DFT results

HgInPTe (R3m), on the lattice of HgInPSe / QSGW / calculated band-gap energy: 0.81 eV
ZrNbSb (I4/mmm, no. 139), +2% biaxial strain parallel to (100), zero out-of-plane strain / HSE06 / calculated band-gap energy: 0.00 eV